Simulation summary

DFT-r2SCAN gives Mn9SiGe2 (space group P-3m1) an atomic volume of 13.3 Å^3/atom.